DFT results

tetragonal Ag1 Pt1 Zr1 (I4mm, no. 107) by HSE -> density of states within about 0.2 eV of the Fermi level 0.295 states/eV per atom, mean Fermi velocity 6.500 10⁵ m/s, shear modulus (Hill average) 62.64 GPa, Young's modulus (Hill average) 165.2 GPa, elastic constant C11 210.8 GPa, elastic constant C12 156.4 GPa
orthorhombic Re1 Rh2 (Cmcm, no. 63), (010)-plane biaxial strain: +2% by LDA -> volume 13.9 Å³/atom
orthorhombic Ga1 Pt1 Sc1 Y1 (Amm2, no. 38) by PET-OMAD-S (machine-learned potential) -> bulk modulus 81 GPa
triclinic S3 Se3 Ti1 Zr2 (P1, no. 1) by MACE-MPA-0+D3(BJ) (machine-learned potential) -> shear modulus (Hill average) 24.74 GPa, Young's modulus (Hill average) 61.00 GPa, Poisson's ratio (Hill average) 0.233
rhombohedral F6 Mn1 Pb1 (R-3, no. 148) by GGA-PBEsol -> lowest optical phonon at the zone centre (negative if imaginary) 88.79 cm⁻¹
monoclinic S4 Te3 Y4 (C2/m, no. 12) by LDA -> lowest optical phonon at the zone centre (negative if imaginary) -36.07 cm⁻¹
tetragonal B7 N5 P2 (I-4m2, no. 119) by PET-OMat-S+D3(BJ) (machine-learned potential) -> lowest optical phonon at the zone centre (negative if imaginary) 192.7 cm⁻¹, mean lattice thermal conductivity at 300 K 166.6 W/(m K), lattice thermal conductivity across the c axis at 300 K 208.4 W/(m K), mean lattice thermal conductivity at 300 K with a single isotope of each element 189.4 W/(m K)
ilmenite-type MgTiO3, ε_[1-100] = -3.6%, uniaxial by PBEsol+DMFT -> largest lasting moment of a d shell in the paramagnet 0.013 μB, largest instantaneous moment of a d shell 1.172 μB
hexagonal Cd1 Se1 Sn1 Te1 (P6_3mc, no. 186) by HSE -> computed band gap 0.80 eV
Al2Ga3P3Se3 (Pm) by HSEsol -> hole mass (harmonic mean over directions) 0.653 m_e, shear modulus (Hill average) 35.74 GPa, Young's modulus (Hill average) 89.85 GPa, highest zone-centre vibration of the computed cell 455.8 cm⁻¹, energy of mixing from Ga5P3Se3 and Al5P3Se3 in the Pmm2 structure -3.626 meV/atom, Poisson's ratio (Hill average) 0.257
TaMnRh2 (P4/mmm) by HSEsol (remark: doubtful: it relaxed to a cell whose proportions differ from the given one's by over 8%) -> density of states within about 0.4 eV of the Fermi level 0.345 states/eV per atom, spin polarisation near the Fermi level -70.27 %, highest zone-centre vibration of the computed cell 264.6 cm⁻¹, largest spin moment on one atom 4.092 μB
tetragonal Au1 B1 (P4/nmm, no. 129) by PBEsol+SOC -> computed band gap 0.00 eV
cubic Al1 Co7 (Fm-3m, no. 225) by MEAM (force field) -> volume 11.9 Å³/atom
monoclinic C1 O1 Ti4 (P2/m, no. 10) by GGA-PBEsol (remark: without LO-TO splitting) -> highest zone-center phonon frequency 653 cm-1
rhombohedral ordered Ga0.75Al0.25N (R3m, no. 160), under uniaxial strain of +1.6% in the [11-20] direction, other dimensions fixed by HSE -> computed band gap 3.30 eV; vs experimental value: Ga0.75Al0.25N (alloy): optical gap = 4.2 eV (film, nanostructure, 10 K, approximate absorption edge, waveguide layer in GaN quantum dot heterostructure, photoluminescence excitation)
BaLaAu2Zn2 (P-3m1) by GGA-PBEsol -> bulk modulus 57 GPa